We ran r²SCAN on the (10-10) facet of Al3AuY3Ge2 (space group P-62m) (18.1-Å-thick slab) and found that its density of electronic states g(E) within roughly 0.2 eV on either side of the Fermi level is 0.422 states/eV per atom.
When an Ir-for-Pt substitution in PtCa2Si (space group R3m) (sublattice concentration 1/7) is calculated with LDA (remark: doubtful: it includes the strain energy of another functional's geometry), the substitutional energy is 0.74 eV.
When Rh6ZrSc5 (space group Cmmm) is calculated with GGA-PBEsol, the B_0 is 156 GPa.
When the (101) facet of MnZrGe2 (space group P4/nmm) (10.4-Å-thick slab) is calculated with PET-OMat-S (machine-learned potential), the E_surf is 1.58 J/m².
When the (110) facet of Na2KSb (space group Fm-3m) (8.2-Å-thick slab) is calculated with vdW-DF-cx, the valence band maximum below the vacuum level is 2.75 eV.
When the (11-20) surface of La2GaTe (space group R-3m) (8.6 Å film) is calculated with r²SCAN, the E_surf is 0.91 J/m².
We ran r²SCAN on Te substituting for Br in Cs2PdI2Br4 (space group I4/mmm) (1 in 16) and found that its a-axis length is 8.556 Å, its unit-cell parameter c is 9.131 Å, its mean dopant–nearest-neighbour distance is 2.599 Å and its volume change per atom is 0.706 %.
We ran MVS on the (001) facet of Pt2W (space group Cmcm) (11.3-Å-thick slab) and found that its work function Φ is 5.22 eV.
When a Ga-for-Al substitution (site 6 of 6) in Al6Cu2NiPt (space group P3m1) (sublattice concentration 1/24) is calculated with r²SCAN (remark: doubtful), the density of electronic states g(E) within roughly 0.4 eV on either side of the Fermi level is 0.184 states/eV per atom.
We ran HSE on the (100) facet of CoRh (space group I41/amd) (3.6-Å-thick slab) and found that its work function Φ is 4.52 eV.
When the (010) facet of Sc2YLaO6 (space group Pmn21) (11.5-Å-thick slab) is calculated with r2SCAN+D3(BJ)-ATM, the valence band maximum below the vacuum level is 5.80 eV.
We ran r2SCAN+D3(BJ)-ATM on a neutral As vacancy (site 5 of 8) in InGa5Al2As8 (space group R3m) (48-atom cell) (remark: doubtful) and found that its cell spin magnetic moment is 0.995 μB.